Ni2In3 (P-3m1), Re substituting for Ni, 1 in 12
functional: HSE06
average DOS within approximately ±0.4 eV of the Fermi level: 0.306 states/eV per atom

orthorhombic Ta₆WMo₅ (Immm), Sc dopant on a Ta site (Sc_Ta) (next to 7 Mo and 1 W), 16.7% Sc
functional: HSE06
average DOS within approximately ±0.4 eV of the Fermi level: 0.798 states/eV per atom

rhombohedral Ti₄BiSb₃ (R3)
functional: HSE12s
average DOS within approximately ±0.4 eV of the Fermi level: 0.452 states/eV per atom
energy of mixing ΔE_mix (reference states: TiBi and TiSb, both in space group P213): 5.520 meV/atom

tetragonal Ir₂Rh₉Pt (P4/mmm), neutral Rh vacancy (V_Rh) (site 4 of 4), 48-atom cell
functional: r2SCAN
average DOS within approximately ±0.4 eV of the Fermi level: 1.248 states/eV per atom

LaAg2Si2 (I4/mmm)
functional: HISS
average DOS within approximately ±0.4 eV of the Fermi level: 0.210 states/eV per atom

tetragonal ordered MgHf₀.₅Zr₀.₅Rh₂ (P4/mmm), Ta dopant on a Hf site (Ta_Hf), 1 in 4
functional: HISS
average DOS within approximately ±0.4 eV of the Fermi level: 0.209 states/eV per atom

NiAs-type ScTe (P63/mmc), B substituting for Te, 25% B
functional: r2SCAN
average DOS within approximately ±0.4 eV of the Fermi level: 0.753 states/eV per atom

monoclinic Y₄SiPTe₂ (P2/m), neutral interstitial C atom (Cᵢ), 32-atom cell
functional: r2SCAN
average DOS within approximately ±0.4 eV of the Fermi level: 0.286 states/eV per atom

orthorhombic Rh₇Ge (Pmm2)
functional: PBEsol
average DOS within approximately ±0.4 eV of the Fermi level: 1.291 states/eV per atom

Heusler HfNi₂Al
functional: PBEsol
average DOS within approximately ±0.4 eV of the Fermi level: 0.663 states/eV per atom

monoclinic Au₄InSb (P2/c), neutral In on the Sb site (In_Sb), 24-atom cell
functional: r2SCAN
average DOS within approximately ±0.4 eV of the Fermi level: 0.342 states/eV per atom

trigonal TaSi₂ (P3₂12), Lu dopant on a Ta site (Lu_Ta), 1 in 9
functional: r2SCAN+rVV10
average DOS within approximately ±0.4 eV of the Fermi level: 0.251 states/eV per atom